Q: What does GGA-PBEsol give for Zn substituting for Al (next to 6 Al and 8 Ru) in Ru2Al3 (I4/mmm) (1 in 15)?
A: The ΔE_sub is 1.42 eV.